Computed values

- TaFe2Ni (P4/mmm), at 2.5 GPa: mBEEF near-Fermi-level density of states (DOS, window half-width ≈ 0.2 eV) 0.539 states/eV per atom, average Fermi velocity 3.777 10⁵ m/s, spin polarization P close to the Fermi level -74.57 %, maximum local spin moment 1.850 μB
- SrAgP (P-6m2), on the lattice of SrPdP: r²SCAN near-Fermi-level density of states (DOS, window half-width ≈ 0.2 eV) 0.297 states/eV per atom, average Fermi velocity 3.924 10⁵ m/s, Drude plasma energy ħω_p averaged over directions 2.625 eV, free-carrier plasma energy in the ab plane 2.932 eV, Drude plasma frequency for light polarized along c 1.865 eV, (ρλ)_avg over directions 36.62 10⁻¹⁶ Ω m²
- V-Pd-Pt compound VPd<sub>2</sub>Pt (P4/mmm), ε<sub>biax</sub> = -0.8% in the (100) plane: r²SCAN near-Fermi-level density of states (DOS, window half-width ≈ 0.2 eV) 0.856 states/eV per atom, average Fermi velocity 2.905 10⁵ m/s, spin polarization P close to the Fermi level 67.95 %, maximum local spin moment 1.700 μB, strain energy E<sub>s</sub> 1.781 meV atom⁻¹, mean in-plane stress σ<sub>∥</sub> (positive = tensile) -2.390 GPa
- Ti-Ru compound Ti<sub>3</sub>Ru (Immm): optB86b-vdW near-Fermi-level density of states (DOS, window half-width ≈ 0.2 eV) 1.125 states/eV per atom, average Fermi velocity 2.693 10⁵ m/s
- W-Ta compound W<sub>3</sub>Ta (Pm-3n): GGA-PBEsol near-Fermi-level density of states (DOS, window half-width ≈ 0.2 eV) 0.716 states/eV per atom, arithmetic mean of the Voigt and Reuss shear moduli 105.0 GPa, VRH Young's modulus 280.7 GPa, elastic stiffness constant C<sub>11</sub> 562.5 GPa, elastic stiffness constant C<sub>12</sub> 147.8 GPa, elastic stiffness constant C<sub>44</sub> 64.13 GPa
- XA-type Ti<sub>2</sub>CoAl: GGA-PBEsol near-Fermi-level density of states (DOS, window half-width ≈ 0.2 eV) 1.029 states/eV per atom, average Fermi velocity 1.442 10⁵ m/s, spin polarization P close to the Fermi level 98.86 %, maximum local spin moment 1.119 μB
- barium scandium zirconium oxide (Ba<sub>2</sub>ScZrO<sub>6</sub>) (Fm-3m): OFR2 near-Fermi-level density of states (DOS, window half-width ≈ 0.2 eV) 0.712 states/eV per atom
- Ta-V compound Ta<sub>2</sub>V<sub>5</sub> (I4/mmm): HSE near-Fermi-level density of states (DOS, window half-width ≈ 0.2 eV) 0.948 states/eV per atom
- Ti<sub>4</sub>GeC<sub>2</sub>Sb (P-6m2): LAK near-Fermi-level density of states (DOS, window half-width ≈ 0.2 eV) 0.509 states/eV per atom
- GeSi<sub>6</sub>C (R3m), uniaxial strain ∥ [1-100]: +0.8%: r²SCAN near-Fermi-level density of states (DOS, window half-width ≈ 0.2 eV) 0.037 states/eV per atom, strain energy E<sub>s</sub> 0.593 meV atom⁻¹, longitudinal stress in uniaxial tension (+) or compression (−) 1.308 GPa
- Ta-Mo compound TaMo<sub>6</sub> (R-3m), ε<sub>biax</sub> = +1% in the (0001) plane: r2SCAN+SOC near-Fermi-level density of states (DOS, window half-width ≈ 0.2 eV) 0.483 states/eV per atom, strain energy E<sub>s</sub> 3.888 meV atom⁻¹, mean in-plane stress σ<sub>∥</sub> (positive = tensile) 3.886 GPa
- strontium iron platinum phosphide (SrFePtP<sub>2</sub>) (I-4m2): HSE near-Fermi-level density of states (DOS, window half-width ≈ 0.2 eV) 0.348 states/eV per atom, arithmetic mean of the Voigt and Reuss shear moduli 57.25 GPa, VRH Young's modulus 143.9 GPa, elastic stiffness constant C<sub>11</sub> 230.2 GPa, elastic stiffness constant C<sub>12</sub> 78.03 GPa, elastic stiffness constant C<sub>13</sub> 56.90 GPa
- Nb-Mo-Cu compound Nb<sub>2</sub>MoCu (P4/mmm): r²SCAN near-Fermi-level density of states (DOS, window half-width ≈ 0.2 eV) 0.801 states/eV per atom, average Fermi velocity 3.505 10⁵ m/s, Drude plasma energy ħω_p averaged over directions 5.334 eV, free-carrier plasma energy in the ab plane 5.177 eV, Drude plasma frequency for light polarized along c 5.636 eV, (ρλ)_avg over directions 8.490 10⁻¹⁶ Ω m²
- zinc-blende CoN, under 9 GPa: GGA-PBEsol near-Fermi-level density of states (DOS, window half-width ≈ 0.2 eV) 0.685 states/eV per atom, average Fermi velocity 5.156 10⁵ m/s
- strontium copper nickel phosphide (SrCuNiP<sub>2</sub>) (I-4m2): optB88-vdW near-Fermi-level density of states (DOS, window half-width ≈ 0.2 eV) 0.318 states/eV per atom
- NbRu₂Ta₂W (#65), at 20 GPa: HSE near-Fermi-level density of states (DOS, window half-width ≈ 0.2 eV) 0.349 states/eV per atom
- LuTiSn (P4/nmm): HSE near-Fermi-level density of states (DOS, window half-width ≈ 0.2 eV) 0.656 states/eV per atom
- vanadium ruthenium germanide (VRuGe) (P-6m2), cell parameters taken from NbRuGe: r²SCAN near-Fermi-level density of states (DOS, window half-width ≈ 0.2 eV) 0.748 states/eV per atom, average Fermi velocity 3.893 10⁵ m/s, Drude plasma energy ħω_p averaged over directions 4.689 eV, free-carrier plasma energy in the ab plane 4.077 eV, Drude plasma frequency for light polarized along c 5.721 eV, (ρλ)_avg over directions 10.07 10⁻¹⁶ Ω m²
- ordered Sn<sub>0.375</sub>Si<sub>0.125</sub>Ge<sub>0.5</sub> (Cm), uniaxial strain ∥ [001]: -3%: GGA-PBEsol near-Fermi-level density of states (DOS, window half-width ≈ 0.2 eV) 0.124 states/eV per atom, strain energy E<sub>s</sub> 5.571 meV atom⁻¹, longitudinal stress in uniaxial tension (+) or compression (−) -2.095 GPa
- ordered Ba<sub>0.5</sub>Sr<sub>0.5</sub>F (R-3m): GGA-PBEsol near-Fermi-level density of states (DOS, window half-width ≈ 0.2 eV) 0.297 states/eV per atom, average Fermi velocity 2.510 10⁵ m/s, arithmetic mean of the Voigt and Reuss shear moduli 16.22 GPa, VRH Young's modulus 42.52 GPa, elastic stiffness constant C<sub>11</sub> 60.86 GPa, elastic stiffness constant C<sub>12</sub> 27.84 GPa
- A15 V<sub>3</sub>Ga: optB88-vdW near-Fermi-level density of states (DOS, window half-width ≈ 0.2 eV) 1.851 states/eV per atom
- Ca-Ag-Sn compound Ca<sub>2</sub>AgSn (Fm-3m): LDA near-Fermi-level density of states (DOS, window half-width ≈ 0.2 eV) 0.424 states/eV per atom, average Fermi velocity 5.868 10⁵ m/s
- InGa<sub>3</sub>AsSb<sub>3</sub> (Cm): HSE near-Fermi-level density of states (DOS, window half-width ≈ 0.2 eV) 0.352 states/eV per atom
- BaZnGa2Ge (I-4m2): GGA-PBEsol near-Fermi-level density of states (DOS, window half-width ≈ 0.2 eV) 0.333 states/eV per atom, arithmetic mean of the Voigt and Reuss shear moduli 27.46 GPa, VRH Young's modulus 70.80 GPa, elastic stiffness constant C<sub>11</sub> 79.91 GPa, elastic stiffness constant C<sub>12</sub> 44.67 GPa, elastic stiffness constant C<sub>13</sub> 40.40 GPa
- Ti-Mo compound TiMo<sub>5</sub> (Cmmm), cell parameters taken from VMo<sub>5</sub>: GGA-PBEsol near-Fermi-level density of states (DOS, window half-width ≈ 0.2 eV) 0.461 states/eV per atom
- HfAuCu4 (F-43m), -1% biaxial strain in the (001) plane: optB88-vdW near-Fermi-level density of states (DOS, window half-width ≈ 0.2 eV) 0.505 states/eV per atom
- Ti-Ag compound TiAg (Pmma): WC near-Fermi-level density of states (DOS, window half-width ≈ 0.2 eV) 0.939 states/eV per atom, average Fermi velocity 3.049 10⁵ m/s, spin polarization P close to the Fermi level 11.90 %, maximum local spin moment 0.770 μB
- ordered Be<sub>2</sub>Zr<sub>0.5</sub>Ti<sub>0.5</sub> (Immm), (001) in-plane biaxial strain of +1%, no out-of-plane cell relaxation: r²SCAN near-Fermi-level density of states (DOS, window half-width ≈ 0.2 eV) 0.522 states/eV per atom, strain energy E<sub>s</sub> 2.395 meV atom⁻¹, mean in-plane stress σ<sub>∥</sub> (positive = tensile) 2.939 GPa
- Sc3Ru2Au (Cmmm): WC near-Fermi-level density of states (DOS, window half-width ≈ 0.2 eV) 0.315 states/eV per atom
- zirconium vanadium silicide (ZrVSi) (P4/nmm): HSE near-Fermi-level density of states (DOS, window half-width ≈ 0.2 eV) 0.345 states/eV per atom
- Li-Mo-Os-Ga compound LiMoOsGa (F-43m), cell parameters taken from LiMoOsAl: r²SCAN near-Fermi-level density of states (DOS, window half-width ≈ 0.2 eV) 0.102 states/eV per atom
- Sr-Au-Ga compound Sr<sub>2</sub>Au<sub>3</sub>Ga (Pmm2): HSE near-Fermi-level density of states (DOS, window half-width ≈ 0.2 eV) 0.417 states/eV per atom, arithmetic mean of the Voigt and Reuss shear moduli 15.05 GPa, VRH Young's modulus 40.75 GPa, ν<sub>H</sub> 0.354, isotropic aggregate V<sub>P</sub> 2.719 km/s, polycrystalline transverse sound velocity 1.294 km/s